When a sheet of WMoTe2SSe is calculated with rev-vdW-DF2 (remark: doubtful), the ionisation energy is 5.3 eV.
When Sb_Si in Nb2MnSi2 (P4/mbm) (1 in 12) is calculated with HSE06 (remark: not the ground state; doubtful: it includes the strain energy of another functional's geometry), the substitutional energy is 2.3 eV.
When Ga_Al in double perovskite Sr2AlTaO6 (Fm-3m) (1 in 4) is calculated with r2SCAN+rVV10 (remark: doubtful: it includes the strain energy of another functional's geometry), the substitutional energy is 3.4 eV.
When the (010) surface of Ba2CaF6 (Immm) (5.9 Å film) is calculated with r2SCAN+SOC, the conduction band minimum below the vacuum level is 1.9 eV.